Calculated properties

[r2SCAN with HSE06 band edges] half-Heusler ScPdSb (F-43m), Se on Sb's site, in the growth that favours it most (remark: further charges may be stable): formation energy with Fermi level at valence band top (charge +1) = 1.38 eV, formation energy with Fermi level at valence band top (charge 0) = 1.81 eV